Within r2SCAN+rVV10, InLa2Sb4 (P-4m2) is found to have a ΔH_f of -0.92 eV per atom. Within rev-vdW-DF2, tetradymite-type Bi2Te2Se (R-3m) is found to have a ΔH_f of -0.29 eV per atom. Experimentally, it has a formation enthalpy of -112 kJ/mol. Ca6N3I2Br (P-3m1) was studied in DFT (r2SCAN), where its ΔH_f equals -1.46 eV per atom. Within DFT (r2SCAN), Zn4MgO5 (P3m1) is found to have a ΔH_f of -1.89 eV per atom.